DFT results

Task: estimate the HSE06 on r2SCAN geometries result for cubic SiC (3C, F-43m) doped with 7.6×10²⁰ cm⁻³ Pb (1.56% of the C sites) (neutral dopants on a regular lattice, r2SCAN cell of the dopant-free crystal, SOC off) (remark: not checked against measurements).
Answer: calculated mean energy of the lowest Pb p level in the gap (above the valence band edge) 0.73 eV, calculated bottom of the lowest Pb p level in the gap (above the valence band edge) 0.72 eV, calculated top of the lowest Pb p level in the gap (above the valence band edge) 0.74 eV, filling of the lowest Pb p level in the gap 100 % and share on Pb of the lowest Pb p level in the gap 35 %